Zr2CuPdAl2 [C2/m] by DFT (PBEsol) -> Debye temperature (elastic) 419.2 K
Fe2CoPb [F-43m] by BEEF-vdW -> Debye temperature (elastic) 258.0 K
AgAlSiS4 [I-4] by N12 -> Debye temperature (elastic) 301.8 K
MgGaAlS2Te2 [P1] by SevenNet-0 (machine-learned potential) -> Debye temperature (elastic) 209.5 K
LaZrAs2 [R-3m] by DFT (PBEsol) -> Debye temperature (elastic) 329.4 K
Sr2CaCo3Si6 [C2/m] by DFT (r2SCAN) -> Debye temperature (elastic) 468.7 K
GaBPSb [I212121] by MACE-MPA-0 (machine-learned potential) -> Debye temperature (elastic) 313.6 K
Pd2RhAl [P4/mmm] by DFT (PBEsol) -> Debye temperature (elastic) 373.6 K
ordered PbSe0.5S0.25Te0.25 [Cmmm] by GFN1-xTB (tight binding) -> Debye temperature (elastic) 261.0 K
Ga4Al2N3P3 [C222] by MACE-MPA-0 (machine-learned potential) -> Debye temperature (elastic) 422.7 K
FePtAl2 [P4/mmm] by DFT (PBEsol) -> Debye temperature (elastic) 437.1 K
GaIn2P3 [Imm2] by PET-MAD-S 1.6 (machine-learned potential) -> Debye temperature (elastic) 326.4 K
Ta2NbCN2 [Imm2] by DFT (PBEsol) -> Debye temperature (elastic) 556.8 K
Ba2CaTe3 [P-3m1] by DFT (PBEsol) -> Debye temperature (elastic) 192.3 K
NaIrS2 [P-3m1] by HISS -> Debye temperature (elastic) 339.2 K
KRuSe2 [R3m] by DFT (PBEsol) -> Debye temperature (elastic) 254.3 K
ordered LiMg0.5Zn0.5Sb [P-4m2] by DFT (PBEsol) -> Debye temperature (elastic) 296.5 K
TaAgAl [Imma] by DFT (PBEsol) -> Debye temperature (elastic) 379.6 K
BaPtAlSn2 [Imm2] by DFT (PBEsol) -> Debye temperature (elastic) 218.1 K
ScPdAs [Pnma] by DFT (PBEsol) -> Debye temperature (elastic) 382.9 K
TaVIn [Imma] by DFT (PBEsol) -> Debye temperature (elastic) 333.9 K
CsVTe3 [C2221] by DFT (PBEsol) -> Debye temperature (elastic) 138.6 K
Pb3WO6 [C2/m] by MACE-MPA-0 (machine-learned potential) -> Debye temperature (elastic) 226.8 K
MgPt2Al [I4/mmm] by hybrid DFT (HSE06) -> Debye temperature (elastic) 335.1 K
MgSiPAs [Cc] by DFT (PBEsol) -> Debye temperature (elastic) 371.7 K
SnSi5C6 [Pmm2] by PET-OMAD-S (machine-learned potential) -> Debye temperature (elastic) 882.1 K
BaTiN2 [P4/nmm] by DFT (PBEsol) -> Debye temperature (elastic) 393.4 K
ordered Mg0.25Cd0.25Zn0.5S [R3m] by DFT-LDA -> Debye temperature (elastic) 290.0 K
ordered CuTe0.5S0.5 [Cmc21] by DFT (r2SCAN) -> Debye temperature (elastic) 185.3 K
fergusonite yttrium niobate [C2/c] by DFT (r2SCAN) -> Debye temperature (elastic) 494.1 K
NiAgCu3 [Imm2] by DFT (PBEsol) -> Debye temperature (elastic) 324.4 K
TiSi3C4 [P3m1] by GFN1-xTB (tight binding) -> Debye temperature (elastic) 777.9 K